First-principles data

Au8Ga3Sn2 (C2/m), Zn replacing Ga (8-fold site), substituted fraction x = 1/6; r2SCAN; electronic DOS in a window of about ±0.4 eV centered on the Fermi energy 0.301 states/eV per atom
LiIrSn4 (Fmmm), Au replacing Li, substituted fraction x = 1/4; r2SCAN; electronic DOS in a window of about ±0.4 eV centered on the Fermi energy 0.231 states/eV per atom